SOGGA11 predicts that the lithium calcium silver phosphide LiCa2AgP2 (space group #187) has a frequency of the lowest Γ-point optical mode (negative values denote imaginary frequencies) of 63.33 cm-1.
WC predicts that Si7Ge2Sn5 (space group #160) (ε_biax = -2.4% in the (10-10) plane) has a computed band gap of 0.00 eV.
r2SCAN predicts that CuCo5 intermetallic (space group #65) has an atomic volume of 10.9 Å³ per atom.
AM05 gives MnNi5Ga4 (space group P4/mmm) (at 10 GPa) a magnetic moment per atom of 0.41 Bohr magnetons per atom.
SCAN+rVV10 predicts that C3Si2 (space group #74) has a formation enthalpy of 0.46 eV per atom.
PBEsol+U predicts that TcPt3O6 (space group Cmmm) has a computed band gap of 0.00 eV.
Measurements on ZnSe (F-43m) find a formation enthalpy of -163 kJ/mol, or -0.8447 eV/atom (298 K). rev-vdW-DF2 gives zinc(II) selenide (ZnSe) (space group #166) a formation enthalpy of -0.54 eV per atom.
PBEsol predicts that MnNiGa4 intermetallic (space group #123) (lattice fixed to that of MnNiSi4) has a computed band gap of 0.00 eV.
PET-MAD-S 1.6 (machine-learned potential) gives AlGa6N3As4 (space group #44) a frequency of the lowest Γ-point optical mode (negative values denote imaginary frequencies) of 55.35 cm-1.
r2SCAN predicts that In2Co2Rh4BC (space group #139) has an atomic volume of 13.1 Å³ per atom.
PBEsol gives Ti2CrZn intermetallic (space group #123) an electronic density of states near the Fermi level (within about 0.2 eV) of 0.958 states/eV per atom, a mean Fermi velocity ⟨vF⟩ of 2.830 10⁵ m/s, a G_VRH of 43.91 GPa, an aggregate Young's modulus Y (VRH) of 119.5 GPa, a second-order elastic constant C11 of 231.1 GPa and a second-order elastic constant C12 of 118.3 GPa.
LDA gives C6H8N2 (space group #14) (remark: doubtful: it includes the strain energy of another functional's geometry) a formation enthalpy of -0.12 eV per atom.
MACE-MPA-0 (machine-learned potential) gives Sn2SiSe3S (space group #9) a polycrystalline transverse sound velocity of 1.234 km s⁻¹ and a Debye temperature from elastic wave velocities of 131.0 K.
PBEsol gives HfPdCu intermetallic (space group #107) (ε_biax = -1% in the (110) plane) an electronic density of states near the Fermi level (within about 0.2 eV) of 0.393 states/eV per atom, a mean Fermi velocity ⟨vF⟩ of 4.974 10⁵ m/s, an energy relative to the unstrained structure of 3.801 meV atom⁻¹ and a mean in-plane stress σ∥ (positive = tensile) of -3.976 GPa.
B3PW91 gives Mg2MnCl6 (space group C2/m) (spins ferromagnetic) a computed band gap of 4.92 eV.
PET-OMat-S (machine-learned potential) predicts that Pt5Ni intermetallic (space group #65) has a formation enthalpy of -0.05 eV per atom.